Calculated properties

Within r2SCAN, Sr4Mg8In3Ga3Al2N16 [Pm, No. 6] is found to have a ΔH_f of -0.8 eV per atom.

Within r2SCAN, IrOs2Te6 [Pnma, No. 62] is found to have a V/N of 24 Å³/atom.